| Compound | Symmetry | System | Theory | Remark | Result | observed |
|---|---|---|---|---|---|---|
| adsorbed MoCl5 on Mo(110) with preadsorbed CO at 5.3 per nm² | - | in-plane cell area 1.12 nm² | r²SCAN+rVV10//rev-vdW-DF2 | the same calculation in rev-vdW-DF2 missed its lab check on clean surfaces; an adsorbed state may be short-lived; it may split as it lands | adsorption energy (negative if bound) -5.95 eV; change in adsorption energy from the clean surface (positive if weaker) 1.00 eV | - |
| chlorinated α-Al2O3(0001), with 5.1 terminal Cl and 5.1 bridging OH per nm² | - | reaction O-H* + WF6 → O-WF5* + HF (first ligand exchange), 1.37 nm² cell | HSE06-D3(BJ)//r²SCAN+rVV10 | not checked against measurements; includes a rearrangement of the surface | adsorption energy before reaction (negative if bound) -0.38 eV | - |
| Q³ α-cristobalite SiO2(101) surface (4.9 SiOH nm⁻²) | - | band of the O-H stretch of hydrogen-bonded OH bonded to Si (the highest in wavenumber of 3 such; one mode per cell) at the reacting site after the step O-SiMe3* + Sn(NMe2)4 → O-Sn(NMe2)3* + SiMe3(NMe2) (earlier: SiMe3(NMe2) binds at O-H and loses NMe2 as HNMe2), in-plane cell area of 1.6 nm² | r²SCAN+rVV10 | the product may have lower forms | mean length of the stretching bonds 0.973 Å; Cartesian force constant between the bond's two atoms (along the bond) 44.9 eV/Å²; hydrogen-bond length from H to O 2.11 Å | - |
| zinc-blende gallium arsenide | - | C_As–Ga_As complex, 0 charge state, S = 1/2, symmetry close to Cs | HSE06 hybrid DFT | probably depends on the cell's size | net spin on all the As atoms 0.40 electrons; net spin on all the C atoms 0.00 electrons; net spin on all the Ga atoms 0.60 electrons | - |
| orthorhombic (Pca2_1) Hf0.5Zr0.5O2(001) ferroelectric capacitor with Hf-terminated HfN(111) electrodes at zero bias | - | 8 cation planes thick, ordered alloy, rock-salt HfN strained to fit the film, abrupt single-domain model, polarization counted from cubic fluorite, polarized from bottom to top, with one O moved from the film's outermost layer into the electrode at the top interface, one per 79 Å², neutral cell | RPBE on r²SCAN+rVV10 geometries | the same calculation in r2SCAN+rVV10 missed its lab check; the electrode is strained by up to 5.3%; the film became distorted at an interface | energy to move that O into the electrode 6.41 eV | - |
| rearranged form of amorphous HfO2 with F, then modified (O replaced by 2 F: 3.3 per nm²) | - | recoil ejection of HfF from the surface, kick along the outward surface normal applied to HfF as a unit, 1 Hf-O and 5 Hf-F surface bonds, Hf 2.21 Å beneath the topmost atom, 1.19 nm² supercell, T = 0 K | r2SCAN meta-GGA | a learned potential made the glass | length of its Hf-O bond to the surface (before the kick) 2.10 Å; mean length of its Hf-F bonds to the surface (before the kick) 2.13 Å; Hf-F bond length within the group (before the kick) 1.88 Å; total Bader charge of the group (before the kick) 2.15 e; Bader charge of the kicked Hf (before the kick) 2.80 e; mean Bader charge of the F bonded to it (before the kick) -0.74 e | - |
| β-ZrF4(100) slab with one ZrF4 unit added | - | added Zr atom (originally bonded to 6 F) carrying 3 dmae (the surface has 3 F fewer; dmae = 2-dimethylaminoethoxide), surface area of 1.54 nm² per cell | r²SCAN+rVV10 | - | Bader charge of the Zr atom 2.69 e; total Bader charge of the ligands -1.42 e; outward displacement of the Zr atom 1.00 Å; length of the Zr atom's shortest bond to the surface 2.13 Å; number of the Zr atom's remaining bonds to the surface 2 | - |
| subsurface F interstitial at the Al-terminated NiAl(100) surface | - | weakest-bound F at 10.6 atoms/nm² (7/cell), most stable subsurface site at depth ≤ 2.15 Å, others still adsorbed | RPBE on rescaled rev-vdW-DF2 geometries | the same calculation in rev-vdW-DF2 missed its lab check on pure metals; reference state: metastable, as a structure with a displaced host atom lies lower | energy relative to F on the surface 2.04 eV | - |
| bulk GaP (F-43m) in which Te substitutes for 6.25% of the P (N_Te = 1.5×10²¹ cm⁻³) | - | periodically repeated neutral dopants, lattice constants fixed at the undoped r2SCAN values, no SOC | r2SCAN meta-GGA | the same calculation in HSE06 missed its lab check | calculated change in the band gap (undoped host with as many electrons in jellium) -0.019 eV | - |
| beta-gallium(III) oxide | - | Ir_Ga defect, lowest-energy configuration for each charge state | DD-r²SCAN | not checked against measurements | transition level above valence band (+1/0) 2.97 eV; pressure coefficient of the transition level's height above the valence band (+1/0) 6 meV/GPa; pressure coefficient of the transition level's depth below the conduction band (+1/0) 39 meV/GPa | Ga2O3 (C2/m): defect level below the conduction band = 2.25 eV (single crystal, for Ir, deep donor, Ir3+/Ir4+, Ga(II) site, optical threshold, photoinduced IR absorption) |
| ZrSiO4 | I41/amd | Rh on Zr's site | HSE06 hybrid DFT | less sure for a partly filled d or f shell; the carriers may be the host's own; a charge may not be stable; the host's gap may be too narrow | transition level above valence band (+3/+1) 0.50 eV; transition level below conduction band (+3/+1) 5.96 eV; transition level above valence band (-2/-3) 5.50 eV; transition level below conduction band (-2/-3) 0.96 eV | - |
| reaction Ni(dmap)2* → Ni(dmap)* + dmap* on Ni/Si-terminated NiSi(111) precovered with 5.2 Cl per nm² | - | 1.54 nm² cell, dmap: 1-dimethylamino-2-propoxide | rev-vdW-DF2 | this method missed its lab check on clean surfaces' barriers; the layer rearranges into a higher form than its reference, and a lower one may exist; the search may have missed a lower arrangement of the layer; a lower path may have been missed | activation barrier from the adsorbed reactant 0.37 eV; energy of the transition state relative to the gas-phase reactant -2.33 eV | - |
| rock-salt magnesium oxide | - | Sc_Mg–Va_O complex, charge 0, spin 1/2, about C2v symmetry, nucleus: O with 5 Mg at 2.07 to 2.11 Å and 1 Sc at 2.25 Å, 2.25 Å from the atom with the most spin | PBEsol on HSE06 geometries | - | isotropic ¹⁷O hyperfine coupling a 1.09 MHz; axial ¹⁷O hyperfine coupling b (A∥ = a + 2b) -1.79 MHz; quadrupole coupling eQVzz/h of ¹⁷O -0.28 MHz; net spin on the atom (in its Voronoi cell) 0.018 electrons | - |
| InGaZnO4 | - | recoiling O atom, layered, Ga/Zn-ordered structure, axes b < a < c, bonded to 3 In and 1 Zn, 182-atom cell at 0 K, kicked about 3° off [001], 60° from pointing at a bonded neighbour, on a line that passes 1.7 Å from the Zn atom 4.1 Å ahead, one trajectory after a recoil of 14.3 eV | r²SCAN molecular dynamics | may be off, as a trajectory didn't conserve energy well | potential energy over the perfect crystal's (at 27.4 fs) 9.10 eV; potential energy over the perfect crystal's (at 42.39 fs) 11.04 eV; potential energy over the perfect crystal's (at 63.83 fs) 9.18 eV; potential energy over the perfect crystal's (at 92.93 fs) 9.73 eV; potential energy over the perfect crystal's (at 141.68 fs) 10.44 eV; potential energy over the perfect crystal's (at 209.18 fs) 9.64 eV | - |
| gaseous WOCl4(py) | - | name: tetrachlorooxo(pyridine)tungsten | binary-encounter-Bethe (BEB) theory on Hartree-Fock orbitals with an ωB97M-V threshold | not checked against measurements | peak total electron-impact ionization cross section 27.7 Å²; electron energy at the peak of the ionization cross section 78 eV | - |
| the aqueous reaction Si(NH2)3(NHSiF3) + H3PO4 → Si(NH2)4 + SiF3(OP(O)(OH)2) | - | undissociated molecules at 1 mol/L in pure water, no explicit solvent | ωB97M-V/SMD//B3LYP-D4 | checked against only a few measurements | Gibbs energy of reaction at 25 °C 5.8 kJ/mol; electronic energy of reaction 8.2 kJ/mol | - |
| entrance-channel complex of the gas-phase Ta(OH)2F3 + H2O → Ta(OH)3F2 + HF protolysis | - | S = 0 | r²SCAN-D4//ωB97X-D3(BJ) | not checked against measurements | enthalpy at 298 K relative to the separated reactants -71.6 kJ/mol | - |
| an O vacancy near the interface of amorphous HfO2 on amorphous Al2O3 | - | 4.1 Å into the amorphous HfO2 from interface 1, at a site bonded to 3 Hf | HSE06 hybrid DFT | one site in one model; the glass itself may hold the carrier; this method missed its lab check | vertical level above valence band of amorphous HfO2 (charge 0 to -1) 5.65 eV; relaxation energy after the vertical transition (charge 0 to -1) 0.70 eV; vertical level above valence band of amorphous HfO2 (charge -1 to 0) 4.00 eV; relaxation energy after the vertical transition (charge -1 to 0) 0.95 eV; mass-weighted displacement ΔQ between the charge states (0/-1) 3.7 amu^½ Å | - |
| Si | Fd-3m | interstitial Mn at the 90° Shockley partial, Burgers vector 1/6⟨112⟩, line along ⟨110⟩, glide plane (111), core structure: glide set, with the double-period reconstruction, one defect per 15.4 Å of line | r2SCAN meta-GGA | this method missed its lab check | binding energy to the dislocation (positive if they attract, Fermi level 0.07 eV above the valence band) 0.33 eV; binding energy to the dislocation (positive if they attract, Fermi level 0.59 eV above the valence band) 0.26 eV | - |
| hydroxylated wurtzite ZnO(0001), with 5.6 bridging OH per nm² | - | O atom (in CHO; bonded to C, and to Zn of the surface) of reacted HCOOH (split into OH (on Zn) and CHO (on O and Zn)), coverage 0.92 per nm² | HSE06 ΔSCF on r²SCAN+rVV10 geometries | not checked against measurements; the slab has an unscreened polarization field; other products may be lower | core-level O 1s binding-energy shift (relative to O bonded to C in gaseous HCOOH) -3.39 eV | - |
| zinc-blende CdTe | F-43m | F on Te's site, charge +1, C2v symmetry, local vibrational mode: the 2nd highest of 2 | r2SCAN meta-GGA | - | share of the mode's kinetic energy (on the defect's F) 0.68; share of the mode's kinetic energy (on a Cd 2.21 Å from the defect's F, the higher in share of 2 such) 0.15; share of the mode's kinetic energy (on a Cd 2.21 Å from the defect's F, the lower in share of 2 such) 0.15; angle of the motion from a ⟨100⟩ direction (for the defect's F) 0 degrees | - |
| a single Cu adatom on Au(100) | - | - | RPBE | the same calculation in r2SCAN+rVV10 missed its lab check on metal adatoms | adsorption energy from the free atom (negative if bound) -2.640 eV | - |
| wurtzite AlN | P63mc | B on Al's site next to Zr on Al's site, charge -1, spin 1, about Cs symmetry, nucleus: N with 1 B at 1.45 Å, 2 Al at 1.91 Å and 1 Zr at 2.13 Å, 2.13 Å from the atom with the most spin | r²SCAN on HSE06 geometries | sensitive to the k-mesh; in a test radical the isotropic part was over 25% off the all-electron value | isotropic ¹⁴N hyperfine coupling a 12.4 MHz; axial ¹⁴N hyperfine coupling b (A∥ = a + 2b) 1.20 MHz | - |
| initially clean GaN(10-10) after adsorption of 2.0 H atoms per nm² | - | reaction 1/2 H2(g) → H(surface), surface area of 0.99 nm² per cell | HSE06//r²SCAN+rVV10 | not checked against measurements | mean reaction energy (from zero up to this coverage) -0.95 eV | - |